Calculated properties

An Al atom (bonded to 2 C and Cl, and to F of the surface) of intact adsorbed AlMe2Cl on AlN(0001) with 3/4 ML of F (1 ML = one per top-layer Al atom) (surface concentration Γ = 1.00 nm⁻²) was studied in PBEsol ΔSCF on r2SCAN+rVV10 geometries (remark: not checked against measurements; the slab has an unscreened polarization field; at best metastable, as a reacted form is lower; a bond of the surface opens), where its Al 2p3/2 core-electron binding energy shift (ΔCEBE) relative to Al attached to 2 C and Cl in an isolated (CH3)2AlCl molecule equals 0.60 eV.